Ga6N5P [R3, #146], neutral phosphorus-on-gallium antisite defect (P_Ga) (site 4 of 4), 24-atom simulation cell; DFT-PBEsol (remark: doubtful); computed widest gap near the Fermi level: 0.484 eV